Simulation summary

* (010) monoclinic LaSbP2 surface in No. 8, 7.9 Å film: PBEsol+D3(BJ) ionization energy 4.46 eV
* W2MoSiC4 in P3m1, neutral Si-on-Mo antisite, 32-atom cell, from the pure elements: MACE-MPA-0 (machine-learned potential) formation energy -0.44 eV
* (110) tetragonal CdHgS2 surface in No. 122, 6.2 Å film: HISS (remark: doubtful: it includes the strain energy of another functional's geometry) surface energy 0.38 J/m²
* orthorhombic CdZn6O7 in No. 44: DD-PBE0 calculated widest gap near the Fermi level 2.305 eV, calculated gap between filled and empty levels 2.305 eV